{"formula": "wurtzite AlN with In on 4.17% of the cation sites and Y on 4.17% of the cation sites", "case": "stress-free, one quasi-random Al44In2Y2N48 cell", "xc": "r2SCAN+rVV10", "mean Born effective charge of Al (perpendicular to c) [e]": 2.55, "mean Born effective charge of Al (along c) [e]": 2.70, "mean Born effective charge of In (perpendicular to c) [e]": 2.64, "mean Born effective charge of In (along c) [e]": 2.76, "mean Born effective charge of Y (perpendicular to c) [e]": 3.16, "mean Born effective charge of Y (along c) [e]": 3.38}